{"compound": "hexagonal La₂O₃", "system": "Si substitutional on La neighboring a missing O atom, charge state +2, total spin 1/2, O site with CN = 6 (avg. O–La 2.73 Å), point group ≈ Cs", "method": "r2SCAN on HSE06 geometries", "N↑ − N↓ summed over all La atoms [electrons]": 0.72, "N↑ − N↓ summed over all O atoms [electrons]": 0.28, "N↑ − N↓ summed over all Si atoms [electrons]": 0.00}
{"compound": "monoclinic ZrO2", "space_group": "P21/c", "system": "La on Zr's site next to Y on Zr's site, charge -1, spin 1/2, about C1 symmetry", "method": "PBEsol on HSE06 geometries", "remark": "this charge is never the stable one", "N↑ − N↓ summed over all La atoms [electrons]": 0.04, "N↑ − N↓ summed over all O atoms [electrons]": 0.98, "N↑ − N↓ summed over all Y atoms [electrons]": -0.01, "N↑ − N↓ summed over all Zr atoms [electrons]": -0.01}